The (110) surface of AcIr2Si2 (space group P21/c) was studied in DFT-r2SCAN, where its surface formation energy equals 1.33 J/m².